Simulation summary

α-quartz SiO$_2$, fluorine interstitial defect paired with a carbon-on-oxygen substitution, charge +1, C1 symmetry / HSE06 at r²SCAN's lattice / bond length F-C (at the defect) 1.264 Å
CHCC on the Al/Sc-terminated (111) surface of Al$_3$Sc / r²SCAN+rVV10//rev-vdW-DF2 (remark: the same calculation in rev-vdW-DF2 missed its lab check) / formation energy (against CH4(g) and H2(g)) 4.65 eV
Si, monovacancy paired with a substitutional selenium dopant, charge +1, spin 1/2, about Cs symmetry, nucleus: Si with 4 Si at 2.35 to 2.36 Å, 5.92 Å from the atom with the most spin, mean of 2 alike / r²SCAN on HSE06 geometries / net spin on the atom (in its Voronoi cell) 0.016 electrons
molybdenite (MoS$_2$) [P6$_3$/mmc], nitrogen-on-sulfur substitution paired with a carbon-on-sulfur substitution, 2H polytype, at the measured lattice, charge -1, atom: C with 1 N at 1.58 Å and 3 Mo at 2.02 Å, part of the defect / HSE06 ΔSCF on r²SCAN geometries (remark: such values missed their lab check) / core-level C 1s binding-energy shift (relative to C on S's site at charge -2) 1.85 eV